Simulation summary

Calculations on a free-standing (001) film of 6 cation layers cut from monoclinic (P21/c) Hf0.5Zr0.5O2 (Hf and Zr in alternate planes, 2×1 cell, bare, doped with 1 Si for Hf per 53 Å² cell, dopants in the second cation layer at the face with the lower vacuum level before doping) with r²SCAN+rVV10 (remark: not checked against measurements) yield a solution energy (taking up α-cristobalite and giving off monoclinic HfO2) of 1.158 eV per Si and a change on doping in the vacuum-level step (face with the higher vacuum level before doping minus face with the lower vacuum level before doping) of -0.07 eV.